At the ωB97X-D3(BJ) level, the reactant complex of the gas-phase protolysis Cu(P(CH3)3)(acac) + HCOOH → Cu(P(CH3)3)(HCOO) + Hacac (singlet; Hacac: acetylacetone (enol), acac: acetylacetonate) shows a H–O distance (bond formed in the reaction) of 1.57 Å and a Mayer bond order for the hydrogen–oxygen bond established in the course of the reaction of 0.14.

According to ωB97X-D3(BJ), the gas-phase reaction Hf(MeCp)2(CH3)2 + HOSiH2OSiH2OH → Hf(OSiH2OSiH2OH)(MeCp)2(CH3) + CH4 (second reactant: a molecular model of a pair of neighbouring silanols; surface modeled: silica) has a H-O distance (shorter reacting bond in the second reactant) of 0.96 Å, a H-O Mayer bond order (shorter reacting bond in the second reactant) of 0.94, a H-O distance (longer reacting bond in the second reactant) of 0.97 Å and a H-O Mayer bond order (longer reacting bond in the second reactant) of 0.93.

At the ωB97X-D3(BJ) level, the gas-phase reaction Hf(MeCp)2(CH3)2 + Si(OH)(NH2)3 → Hf(OSi(NH2)3)(MeCp)2(CH3) + CH4 (second reactant: a molecular model of a silanol on nitride; surface modeled: silicon nitride) shows a bond distance d(H–O) (reactant 2, reacting bond) of 0.96 Å and a Mayer bond order of the second reactant's reacting hydrogen–oxygen bond of 0.94.